[r2SCAN+rVV10, averaged at 300 K] CsHg(NO3)Br2 (P63/mmc) (remark: or more): ⟨mh*⟩ = 50.00 m_e
[r2SCAN, without spin-orbit coupling, averaged at 300 K, over all directions] Bi2Zr4O11 (C2/c): ⟨mh*⟩ = 3.41 m_e